Simulation summary

## NaLiMoO4 (No. 82)
PET-OMat-S (machine-learned potential) results
Voigt–Reuss–Hill shear modulus: 9.65 GPa
Young's modulus E in the Hill approximation: 26.07 GPa
elastic constant C11: 39.67 GPa
elastic constant C12: 21.30 GPa
elastic constant C13: 25.99 GPa
elastic constant C33: 37.42 GPa

## CaNb2S6 (No. 12), -2% uniaxial strain along [100]
PET-OMat-S (machine-learned potential) results
mean atomic volume: 24.9 Å³/atom

## TiMoN2 (P4/mmm)
MACE-MPA-0 (machine-learned potential) results
remark: without LO-TO splitting
highest optical phonon frequency at Γ: 424 cm⁻¹

## Fe3CoNi8 (No. 12)
LDA results
electronic density of states near the Fermi level (within about 0.4 eV): 0.953 states/eV per atom
spin polarisation of the electronic states near the Fermi level: -48.57 %
maximum spin magnetic moment on a single atom: 2.699 μ_B

## Ti2PdNiGa4 (No. 38)
r2SCAN results
mean atomic volume: 14.9 Å³/atom

## langasite-type Sr3Al3Si2NbO14
r2SCAN results
formation energy per atom: -3.33 eV/atom

## Cu4Zn3 (No. 71)
PET-OMAD-S (machine-learned potential) results
Voigt–Reuss–Hill shear modulus: 43.17 GPa
Young's modulus E in the Hill approximation: 116.4 GPa
ν_VRH: 0.348
polycrystalline longitudinal sound velocity: 4.589 km s⁻¹
aggregate shear-wave velocity VS: 2.214 km s⁻¹
Debye temperature (elastic): 322.5 K

## WRhCoCu (F-43m), on the lattice of NbRhCoCu
HSE06 results
electronic density of states near the Fermi level (within about 0.2 eV): 0.482 states/eV per atom
spin polarisation of the electronic states near the Fermi level: 74.71 %
maximum spin magnetic moment on a single atom: 1.695 μ_B

## ZnSe (P63mc), -2.4% uniaxial strain along [11-20]
PBEsol results
strain energy: 3.321 meV/atom
axial stress under uniaxial loading (tensile positive): -1.980 GPa

## SrZn7O8 (No. 156)
MS0 results
conduction-band effective mass: 0.20 m0

## TaWS5 (No. 15)
GAM results
mean atomic volume: 21.7 Å³/atom

## RhNiCuPt2 (P3m1), at 3 GPa
BEEF-vdW results
electronic density of states near the Fermi level (within about 0.2 eV): 1.235 states/eV per atom
spin polarisation of the electronic states near the Fermi level: -19.32 %
maximum spin magnetic moment on a single atom: 0.957 μ_B